α-cristobalite SiO2(101) with 4.9 single Si-OH groups per nm², reaction O-HfI3* + H2O → O-HfI2(OH)* + HI (co-reactant's ligand exchange; following O-H* + HfI4 → O-HfI3* + HI; the grafted Hf is bonded to one O and one OH of the surface), surface supercell of 1.63 nm² by RPBE//r²SCAN+rVV10 (remark: not checked against measurements) → adsorption energy prior to reaction, negative for binding -0.78 eV, reaction energy after desorption of the gaseous product, relative to the separated reactants -0.04 eV, E_rxn with the gaseous product still adsorbed, relative to the separated reactants 0.03 eV, desorption energy of the gaseous product -0.07 eV
(2×1)-reconstructed Si(100) surface with each dimer atom capped by a single F, etch step (*Si)2(*SiF)CF + HF(g) → (*Si)2CHF + *SiF2 (HF breaking the C-Si dimer bond; C in place of the reacting Si atom), in-plane cell area of 1.18 nm² by r²SCAN+rVV10 (remark: not checked against measurements) → pre-reaction adsorption energy (negative = favorable) -0.30 eV, ΔE (separated reactants → product) -2.48 eV